Simulation summary

compound & system & functional & remark & binding energy (positive if bound) relative to interstitial F 4.0 Å into the amorphous HfO$_2$, Fermi level at the VBM of amorphous InGa$_3$Zn$_2$O$_8$ [eV] & binding energy (positive if bound) relative to interstitial F 4.0 Å into the amorphous HfO$_2$, Fermi level at mid-gap of amorphous InGa$_3$Zn$_2$O$_8$ [eV] & E$_b$ (positive if bound) vs. interstitial F 4.0 Å into amorphous HfO$_2$, E$_F$ at the conduction band minimum of amorphous InGa$_3$Zn$_2$O$_8$ [eV] \\
\hline
an O vacancy with added F near the interface of amorphous HfO2 on amorphous InGa3Zn2O8 & 0.2 Å into the amorphous HfO2 from interface 1 & r2SCAN meta-GGA & one site in one model; includes a wider rearrangement of the stack; a lower structure may be missing; not checked against measurements & -0.35 & 0.72 & 0.72 \\